Calculated properties

amorphous SrTiO3, reaction Sr-O + NH3 → Sr-NH2 + H-O of one molecule with one Sr-O bond, at one 2.5 Å bond picked as typical, with the attacked Sr bonded to 8 O, and the leaving O to 1 Ti and 3 Sr at angles of 94°, 106° and 114° to the bond
functional: rev-vdW-DF2 on r2SCAN+rVV10 geometries
remark: not checked against measurements; a learned potential made the glass; other bonds change too; the search is unsure in glasses with a metal
insertion energy of the intact molecule from the gas phase to a site beside the bond in the empty glass: 0.88 eV